Simulation summary

r²SCAN-D4//ωB97X-D3(BJ) predicts that the gas-phase ion-pair formation e⁻ + Nb(SiMe3)Cl4 → NbCl4⁻ + SiMe3⁺ + e⁻ (remark: not checked against measurements) has a thermochemical threshold energy at 0 K of 5.41 eV.